Computed values

Formula	Symmetry	Functional	Remark	Result	measured
AgNa₃Ra₂S₈Si₂	P2	HSE12s	doubtful: the result may have an error that comes from the set-up or the analysis	absorption edge at α = 10 μm⁻¹ 4.417 eV	-
HfS₃Se₃TiZr	R3	CAM-B3LYP	-	absorption edge at α = 10 μm⁻¹ 4.019 eV; spectral reflectance at 589 nm 22.09 %; real part of the complex refractive index at 589 nm 2.773; extinction coefficient κ (λ = 589 nm) 0.000; real part of the complex refractive index at 193 nm 2.472; extinction coefficient κ (λ = 193 nm) 1.324	-
ordered Ba₀.₅Ca₀.₅Al₂O₄	Pm	mBJ	-	absorption edge at α = 10 μm⁻¹ 7.200 eV; spectral reflectance at 589 nm 6.827 %; real part of the complex refractive index at 589 nm 1.707; extinction coefficient κ (λ = 589 nm) 0.000; real part of the complex refractive index at 193 nm 1.980; extinction coefficient κ (λ = 193 nm) 0.026	-
Ag₂CdS₂SeSnTe	Cm	mBJ	-	absorption edge at α = 10 μm⁻¹ 2.189 eV; spectral reflectance at 589 nm 22.70 %; real part of the complex refractive index at 589 nm 2.759; extinction coefficient κ (λ = 589 nm) 0.385; real part of the complex refractive index at 193 nm 2.082; extinction coefficient κ (λ = 193 nm) 1.853	-
ordered Cs₀.₅Na₂.₅As	P3m1	TASK	-	absorption edge at α = 10 μm⁻¹ 2.841 eV; spectral reflectance at 589 nm 17.45 %; real part of the complex refractive index at 589 nm 2.425; extinction coefficient κ (λ = 589 nm) 0.143; real part of the complex refractive index at 193 nm 1.587; extinction coefficient κ (λ = 193 nm) 1.463	-
AgAs₄CuNa₁₀	P2/m	PBEsol	-	absorption edge at α = 10 μm⁻¹ 1.495 eV; spectral reflectance at 589 nm 37.38 %; real part of the complex refractive index at 589 nm 3.467; extinction coefficient κ (λ = 589 nm) 1.481; real part of the complex refractive index at 193 nm 0.787; extinction coefficient κ (λ = 193 nm) 1.623	-
Ca2MgS3	Immm	optB88-vdW	-	absorption edge at α = 10 μm⁻¹ 3.672 eV; spectral reflectance at 589 nm 18.66 %; real part of the complex refractive index at 589 nm 2.521; extinction coefficient κ (λ = 589 nm) 0.000; real part of the complex refractive index at 193 nm 2.456; extinction coefficient κ (λ = 193 nm) 1.845	-
H₂SSe₃V₂	Pm	vdW-DF2	-	absorption edge at α = 10 μm⁻¹ 1.600 eV; spectral reflectance at 589 nm 52.28 %; real part of the complex refractive index at 589 nm 5.001; extinction coefficient κ (λ = 589 nm) 2.430; real part of the complex refractive index at 193 nm 0.922; extinction coefficient κ (λ = 193 nm) 1.038	-
BSe	R-3m	r2SCAN+D3(BJ)	-	absorption edge at α = 10 μm⁻¹ 3.608 eV; spectral reflectance at 589 nm 23.18 %; real part of the complex refractive index at 589 nm 2.857; extinction coefficient κ (λ = 589 nm) 0.000; real part of the complex refractive index at 193 nm 2.985; extinction coefficient κ (λ = 193 nm) 2.267	-
B₂BaGa₂O₇	R32	HSE06	-	absorption edge at α = 10 μm⁻¹ 7.299 eV; spectral reflectance at 589 nm 4.914 %; real part of the complex refractive index at 589 nm 1.570; extinction coefficient κ (λ = 589 nm) 0.000; real part of the complex refractive index at 193 nm 1.776; extinction coefficient κ (λ = 193 nm) 0.069	-
Sr2Te3Se3	Cm	WC	-	absorption edge at α = 10 μm⁻¹ 1.211 eV; spectral reflectance at 589 nm 53.19 %; real part of the complex refractive index at 589 nm 5.003; extinction coefficient κ (λ = 589 nm) 2.592; real part of the complex refractive index at 193 nm 1.518; extinction coefficient κ (λ = 193 nm) 1.711	-
ordered Mg₂AgIn₀.₅Ga₀.₅S₄	Amm2	r2SCAN	-	absorption edge at α = 10 μm⁻¹ 3.461 eV; spectral reflectance at 589 nm 16.92 %; real part of the complex refractive index at 589 nm 2.398; extinction coefficient κ (λ = 589 nm) 0.000; real part of the complex refractive index at 193 nm 2.679; extinction coefficient κ (λ = 193 nm) 1.290	-
Ba3PdO4	I4/mmm	r2SCAN	-	absorption edge at α = 10 μm⁻¹ 3.536 eV; spectral reflectance at 589 nm 17.55 %; real part of the complex refractive index at 589 nm 2.442; extinction coefficient κ (λ = 589 nm) 0.000; real part of the complex refractive index at 193 nm 1.983; extinction coefficient κ (λ = 193 nm) 0.816	-
O₄Pb₃Pd	I4/mmm	TASK	-	absorption edge at α = 10 μm⁻¹ 1.881 eV; spectral reflectance at 589 nm 36.99 %; real part of the complex refractive index at 589 nm 3.919; extinction coefficient κ (λ = 589 nm) 0.826; real part of the complex refractive index at 193 nm 1.954; extinction coefficient κ (λ = 193 nm) 1.673	-
ordered Rb₀.₅Cs₀.₅Au₂As₀.₂₅P₀.₇₅	C222	r2SCAN	-	absorption edge at α = 10 μm⁻¹ 1.678 eV; spectral reflectance at 589 nm 41.90 %; extinction coefficient κ (λ = 589 nm) 1.891; real part of the complex refractive index at 193 nm 1.525; extinction coefficient κ (λ = 193 nm) 1.114	-
O₈SeTe₃	Pm	GW (G₀W₀@r2SCAN)	-	absorption edge at α = 10 μm⁻¹ 5.194 eV; spectral reflectance at 589 nm 12.73 %; real part of the complex refractive index at 589 nm 2.109; extinction coefficient κ (λ = 589 nm) 0.000; real part of the complex refractive index at 193 nm 2.748; extinction coefficient κ (λ = 193 nm) 1.249	-
BaCu₂O₂	I4₁/amd	PBEsol	-	absorption edge at α = 10 μm⁻¹ 2.383 eV; spectral reflectance at 589 nm 24.90 %; real part of the complex refractive index at 589 nm 2.975; extinction coefficient κ (λ = 589 nm) 0.211; real part of the complex refractive index at 193 nm 1.609; extinction coefficient κ (λ = 193 nm) 1.088	-
IrLiSnTi	F-43m	SCAN+rVV10	-	absorption edge at α = 10 μm⁻¹ 1.720 eV; spectral reflectance at 589 nm 53.72 %; real part of the complex refractive index at 589 nm 5.931; extinction coefficient κ (λ = 589 nm) 1.796; real part of the complex refractive index at 193 nm 1.718; extinction coefficient κ (λ = 193 nm) 2.166	-
CsHg₂Se₂Te₂Tl	C2	HSE06	-	absorption edge at α = 10 μm⁻¹ 2.371 eV; spectral reflectance at 589 nm 26.62 %; real part of the complex refractive index at 589 nm 3.131; extinction coefficient κ (λ = 589 nm) 0.046; real part of the complex refractive index at 193 nm 1.742; extinction coefficient κ (λ = 193 nm) 1.497	-
Ca₂O₂Sb₂Se₃	C2/m	HSE06	-	absorption edge at α = 10 μm⁻¹ 1.670 eV; spectral reflectance at 589 nm 43.71 %; real part of the complex refractive index at 589 nm 4.347; extinction coefficient κ (λ = 589 nm) 1.515; real part of the complex refractive index at 193 nm 1.855; extinction coefficient κ (λ = 193 nm) 1.537	-
silicon monophosphide	Pnnm	r2SCAN	-	absorption edge at α = 10 μm⁻¹ 1.931 eV; spectral reflectance at 589 nm 39.24 %; real part of the complex refractive index at 589 nm 4.190; extinction coefficient κ (λ = 589 nm) 0.806; real part of the complex refractive index at 193 nm 1.538; extinction coefficient κ (λ = 193 nm) 2.741	-
Al3GaSe2S2Te2	P1	HSE06	-	absorption edge at α = 10 μm⁻¹ 3.631 eV; spectral reflectance at 589 nm 18.05 %; real part of the complex refractive index at 589 nm 2.477; extinction coefficient κ (λ = 589 nm) 0.000; real part of the complex refractive index at 193 nm 2.534; extinction coefficient κ (λ = 193 nm) 2.041	-
ordered Zr₀.₇₅Ti₀.₂₅O₂	Pm	PBEsol	-	absorption edge at α = 10 μm⁻¹ 3.491 eV; spectral reflectance at 589 nm 15.72 %; extinction coefficient κ (λ = 589 nm) 0.000; real part of the complex refractive index at 193 nm 2.189; extinction coefficient κ (λ = 193 nm) 1.233	-
Cu2Ag2TiTe4	C2	HSE06	-	absorption edge at α = 10 μm⁻¹ 2.135 eV; spectral reflectance at 589 nm 36.04 %; real part of the complex refractive index at 589 nm 3.961; extinction coefficient κ (λ = 589 nm) 0.398; real part of the complex refractive index at 193 nm 2.174; extinction coefficient κ (λ = 193 nm) 1.858	-
Ge8Se2TeS5	Cm	HLE16	doubtful	absorption edge at α = 10 μm⁻¹ 1.278 eV; real part of the complex refractive index at 589 nm 5.031	-
PdSiS3	C2/m	HSE06	-	absorption edge at α = 10 μm⁻¹ 3.049 eV; spectral reflectance at 589 nm 22.33 %; real part of the complex refractive index at 589 nm 2.792; extinction coefficient κ (λ = 589 nm) 0.000; real part of the complex refractive index at 193 nm 2.348; extinction coefficient κ (λ = 193 nm) 1.067	-
CuMoO₈WY	P1	PBEsol	-	absorption edge at α = 10 μm⁻¹ 1.533 eV; real part of the complex refractive index at 589 nm 2.120; real part of the complex refractive index at 193 nm 1.864; extinction coefficient κ (λ = 193 nm) 0.860	-
zinc monoselenide	P4₂/mnm	AM05	-	absorption edge at α = 10 μm⁻¹ 2.955 eV; real part of the complex refractive index at 193 nm 2.231; extinction coefficient κ (λ = 193 nm) 2.166	ZnSe (F-43m): refractive index = 2.4 (infrared)
GeO₇Sc₂Si	Imma	r2SCAN0	-	absorption edge at α = 10 μm⁻¹ 7.426 eV; spectral reflectance at 589 nm 9.621 %; real part of the complex refractive index at 589 nm 1.899; extinction coefficient κ (λ = 589 nm) 0.000; real part of the complex refractive index at 193 nm 2.227; extinction coefficient κ (λ = 193 nm) 0.000	-
ordered Al₀.₅Ga₀.₅GeS₃	P312	M06-SX	-	absorption edge at α = 10 μm⁻¹ 3.308 eV; spectral reflectance at 589 nm 21.91 %; real part of the complex refractive index at 589 nm 2.760; extinction coefficient κ (λ = 589 nm) 0.000; real part of the complex refractive index at 193 nm 2.941; extinction coefficient κ (λ = 193 nm) 1.616	-
ordered Zr₀.₅Ti₀.₅SiO₄	I-4m2	LAK	-	absorption edge at α = 10 μm⁻¹ 3.517 eV; spectral reflectance at 589 nm 13.77 %; real part of the complex refractive index at 589 nm 2.180; extinction coefficient κ (λ = 589 nm) 0.000; real part of the complex refractive index at 193 nm 2.110; extinction coefficient κ (λ = 193 nm) 0.766	-
BiPRh₂S₂	P2₁	PBE0	-	absorption edge at α = 10 μm⁻¹ 2.246 eV; spectral reflectance at 589 nm 44.94 %; real part of the complex refractive index at 589 nm 5.064; extinction coefficient κ (λ = 589 nm) 0.128; real part of the complex refractive index at 193 nm 1.974; extinction coefficient κ (λ = 193 nm) 2.538	-